| compound | case | theory | remark | result |
|---|---|---|---|---|
| O vacancy decorated with 2 H atoms near the amorphous HfO2/amorphous InGa3Zn2O8 interface | 0.1 Å into the amorphous HfO2 from interface 2 | TASK | one site in one model; one charge is only metastable; the passivant doesn't stay bonded at the defect; includes a wider rearrangement of the stack; the same calculation in HSE06 missed its lab check | Fermi level above the amorphous InGa3Zn2O8 VBM at which charge states +4 and +3 have equal formation energy 3.89 eV |
| interstitial H near the a-Al2O3/a-InGa3Zn2O8 interface | 2.4 Å into the amorphous Al2O3 from interface 2, bonded to 1 O at charge +1, bonded to 2 Al at charge -1 | TASK | one site in one model; one charge is only metastable; the same calculation in HSE06 missed its lab check | Fermi level above the amorphous InGa3Zn2O8 VBM at which charge states +1 and 0 have equal formation energy 5.03 eV; Fermi level above the amorphous InGa3Zn2O8 VBM at which charge states +1 and -1 have equal formation energy 3.21 eV |